YCu3O4 in Pm-3n, F substituting for O (F(O)), 1 of 16 replaced by DFT (PBEsol) => substitution energy -0.3 eV
OsCl4 in Cmmm, Bi substituting for Os (Bi(Os)), 1 of 6 replaced by r2SCAN+rVV10 => substitution energy -1.2 eV
HfZrSeTe3 in Cm, I substituting for Te (I(Te)) (site 2 of 3), 1 of 18 replaced by rev-vdW-DF2 (remark: doubtful: it includes the strain energy of another functional's geometry) => substitution energy -0.5 eV
cubic CdS in F-43m, Pd substituting for Cd (Pd(Cd)), 1 of 16 replaced by r2SCAN+rVV10 => substitution energy 2.7 eV